DFT results

## monoclinic BeSiAsP [Cc]
r²SCAN + SOC results
thermopower of the undoped material at 600 K assuming DOS-proportional scattering: 6 uV/K
thermopower of the undoped material at 900 K assuming DOS-proportional scattering: -69 uV/K